Computed values

* Cu3TaAs2I2 (space group Cmm2), -0.75% equibiaxial strain in (010): DFT-PBEsol (remark: doubtful) longest Cu–X distance (X = first-shell neighbor) 3.008 Å
* CuGaSeTe (space group Cc), +2% equibiaxial strain in (100): DFT-PBE longest Cu–X distance (X = first-shell neighbor) 2.618 Å, out-of-plane strain ε⊥ for the (100) orientation -1.175 %
* Cu3AsS4 (space group Pmn21), +1.5% biaxial strain in the (001) plane: DFT-PBEsol longest Cu–X distance (X = first-shell neighbor) 2.299 Å, out-of-plane strain ε⊥ for the (001) orientation -0.866 %
* Pt-Ni-Ag-Cu compound Pt2NiAg2Cu7 (space group Pmmm): DFT-PBEsol longest Cu–X distance (X = first-shell neighbor) 2.751 Å
* Ni-Au-Cu-Sn compound Ni4AuCuSn2 (space group Amm2): DFT-PBEsol longest Cu–X distance (X = first-shell neighbor) 2.817 Å
* Ag-Cu-In-Sn compound Ag4CuInSn2 (space group Pm), -3% equibiaxial strain in (010): DFT (r2SCAN) longest Cu–X distance (X = first-shell neighbor) 3.351 Å, out-of-plane strain ε⊥ for the (010) orientation 3.902 %
* Ta-Co-Cu compound TaCoCu (space group Cmcm): DFT-PBEsol longest Cu–X distance (X = first-shell neighbor) 2.403 Å
* La-123 (Ba2LaCu3O7) (space group Pmmm), uniaxial strain ∥ [001]: -3%: DFT-PBE longest Cu–X distance (X = first-shell neighbor) 2.122 Å, average transverse strain 0.711 %
* Pd3AuCu4 (space group Pmm2), -2% uniaxial strain along [001]: DFT-PBEsol longest Cu–X distance (X = first-shell neighbor) 2.718 Å
* Cu6AlGe (copper aluminum germanide) (space group Pmm2), +2% equibiaxial strain in (100): DFT-PBEsol longest Cu–X distance (X = first-shell neighbor) 2.680 Å, out-of-plane strain ε⊥ for the (100) orientation -1.537 %
* Ti2NiCu (space group P21/m), -0.75% uniaxial strain along [001]: DFT (LDA) longest Cu–X distance (X = first-shell neighbor) 2.604 Å, average transverse strain 0.251 %
* distrontium cuprate (Sr2CuO3) (space group Immm), uniaxial strain ∥ [010]: -0.75%: DFT (r2SCAN) longest Cu–X distance (X = first-shell neighbor) 1.955 Å, average transverse strain 0.198 %
* CuGe3Te4 (space group Cmmm), 6 GPa: DFT-PBE longest Cu–X distance (X = first-shell neighbor) 2.770 Å, change in cell volume -8.728 %
* CuInAsCl (space group I212121): DFT-PBEsol longest Cu–X distance (X = first-shell neighbor) 2.421 Å
* Ti-Cu-Al compound Ti2CuAl (space group Cmmm), 4 GPa: DFT (r2SCAN) longest Cu–X distance (X = first-shell neighbor) 2.862 Å, change in cell volume -2.848 %
* LiCuInS3 (lithium copper indium sulfide) (space group Imm2), 3 GPa: DFT-PBE longest Cu–X distance (X = first-shell neighbor) 2.318 Å, change in cell volume -5.068 %
* AgCuO (space group Cmme), +2.4% uniaxial strain along [001]: DFT-PBE longest Cu–X distance (X = first-shell neighbor) 1.829 Å
* LaCu4Ni (space group Cmmm), -1% biaxial strain in the (001) plane: DFT-PBEsol longest Cu–X distance (X = first-shell neighbor) 2.517 Å, out-of-plane strain ε⊥ for the (001) orientation 0.865 %
* Cu-Ni-Sn compound Cu2NiSn (space group Pm), uniaxial strain ∥ [100]: +0.5%: DFT-PBEsol longest Cu–X distance (X = first-shell neighbor) 2.872 Å, average transverse strain -0.175 %
* CuAlCl4 (space group P2/m), -2.4% uniaxial strain along [100]: PBE+D3(BJ) longest Cu–X distance (X = first-shell neighbor) 2.610 Å, average transverse strain 0.126 %
* AuCu2 (space group I4/mmm): DFT-PBEsol (remark: doubtful) longest Cu–X distance (X = first-shell neighbor) 3.058 Å
* lautite (CuAsS) (space group Pnma), -1% biaxial strain in the (001) plane: DFT (r2SCAN) longest Cu–X distance (X = first-shell neighbor) 2.368 Å, out-of-plane strain ε⊥ for the (001) orientation 1.189 %
* Ag9CuIn2Sn4 (space group Cm), +2% uniaxial strain along [100]: DFT-PBEsol longest Cu–X distance (X = first-shell neighbor) 3.435 Å, average transverse strain -0.663 %
* Ag-Cu-Al compound AgCu2Al3 (space group Fmm2), -0.8% equibiaxial strain in (001): DFT (r2SCAN) longest Cu–X distance (X = first-shell neighbor) 2.717 Å, out-of-plane strain ε⊥ for the (001) orientation 0.864 %
* Ag-Cu-Sn compound Ag3Cu3Sn2 (space group Pm), +1% equibiaxial strain in (001): DFT-PBE longest Cu–X distance (X = first-shell neighbor) 3.221 Å, out-of-plane strain ε⊥ for the (001) orientation -1.658 %
* silver copper sulfide (AgCuS) (space group Pnma), uniaxial strain ∥ [010]: +1%: DFT-PBE longest Cu–X distance (X = first-shell neighbor) 2.342 Å, average transverse strain -0.357 %
* CuCo2O2S2 (space group Imma), uniaxial strain ∥ [001]: +0.5%: DFT-PBEsol longest Cu–X distance (X = first-shell neighbor) 2.238 Å, average transverse strain -0.210 %
* epsilon-Cu3Sn (space group Pmmn): DFT (LDA) (remark: doubtful) longest Cu–X distance (X = first-shell neighbor) 2.937 Å
* Cu-Au-Sn compound Cu5AuSn2 (space group Amm2), +1% equibiaxial strain in (010): DFT-PBEsol longest Cu–X distance (X = first-shell neighbor) 3.052 Å
* Ag-Cu-Pd-Sn compound AgCuPdSn (space group Pm), -1.2% equibiaxial strain in (100): DFT (r2SCAN) longest Cu–X distance (X = first-shell neighbor) 3.092 Å, out-of-plane strain ε⊥ for the (100) orientation 1.554 %
* Pt-Cu-Al compound Pt2CuAl5 (space group Pm), +1.5% equibiaxial strain in (010): DFT (r2SCAN) longest Cu–X distance (X = first-shell neighbor) 2.935 Å, out-of-plane strain ε⊥ for the (010) orientation -2.783 %
* LiCaCu4 (space group Cmmm), +0.5% biaxial strain in the (100) plane: DFT-PBE longest Cu–X distance (X = first-shell neighbor) 3.046 Å, out-of-plane strain ε⊥ for the (100) orientation -0.377 %